| Compound | Space group | System | Theory | Theoretical electronic band gap [eV] |
|---|---|---|---|---|
| W2Nb | Cmcm | - | rMS-RPBEl | 0.0 |
| ZrSn2S5Se | P3m1 | +0.8% biaxial strain in the (0001) plane | SCAN+rVV10 | 1.1 |
| monoclinic Ca6Te2Se3 | C2/m | - | N12-SX | 0.9 |
| monoclinic Rb2YScSe4 | P2/m | -1.2% strain applied along the [001] axis | evGW@r2SCAN | 3.8 |